{"compound": "BiBaRb", "space_group": "No. 189", "system": "(11-21) facet", "method": "r2SCAN", "remark": "may be polar", "surface energy [J/m2]": 0.39}
{"compound": "CaHfB2O6", "space_group": "No. 148", "system": "(10-17) facet", "method": "r2SCAN", "surface energy [J/m2]": 0.93}
{"compound": "Zr2HfO", "space_group": "No. 52", "system": "(103) facet", "method": "r2SCAN", "surface energy [J/m2]": 1.94}
{"compound": "Re3C", "space_group": "R-3c", "system": "(0001) surface", "method": "r2SCAN", "surface energy [J/m2]": 2.71}
{"compound": "Pt5SbSe3", "space_group": "No. 7", "system": "(10-3) facet", "method": "r2SCAN", "surface energy [J/m2]": 0.79}
{"compound": "ordered Zr0.75Ti0.25N", "space_group": "No. 166", "system": "(01-15) facet", "method": "r2SCAN", "surface energy [J/m2]": 1.89}
{"compound": "ordered Sn0.5Ge0.5", "space_group": "No. 166", "system": "(01-12) facet", "method": "r2SCAN", "surface energy [J/m2]": 0.86}
{"compound": "silver tetrabromomercurate", "space_group": "No. 65", "system": "(010) facet", "method": "r²SCAN+rVV10", "surface energy [J/m2]": 0.25}
{"compound": "SnBa2", "space_group": "No. 225", "system": "(211) facet", "method": "r2SCAN", "surface energy [J/m2]": 0.51}
{"compound": "V3ON", "space_group": "No. 148", "system": "(01-12) facet", "method": "r2SCAN", "surface energy [J/m2]": 2.01}
{"compound": "BaIrSi3", "space_group": "I4mm", "system": "(100) surface", "method": "r2SCAN", "surface energy [J/m2]": 0.94}
{"compound": "tellurium dioxide", "space_group": "No. 154", "system": "(02-21) facet", "method": "r2SCAN", "remark": "perhaps lowered by a distortion", "surface energy [J/m2]": 0.17}